DFT results

At the r2SCAN+rVV10 level, the reaction Zn-O-H* + AlMe3 → Zn-O-AlMe2* + CH4 (next cycle's ligand exchange; following O-H* + ZnMe2 → O-ZnMe* + CH4 and then O-ZnMe* + H2O → O-Zn(OH)* + CH4; the grafted Zn is bonded to one O and one OH of the surface) on (101)-oriented alpha-cristobalite SiO2 with a silanol number of 4.9 OH/nm2 (all single silanols) (1.63 nm² surface cell) (remark: charges from the smooth valence density) shows an atoms-in-molecules (Bader) charge on the reacting oxygen in the activated complex of -1.37 e, an atoms-in-molecules (Bader) charge on the reacting hydrogen in the activated complex of 0.48 e, an atoms-in-molecules (Bader) charge on the reacting aluminum in the activated complex of 2.33 e and an atoms-in-molecules (Bader) charge on the reacting carbon in the activated complex of -0.54 e.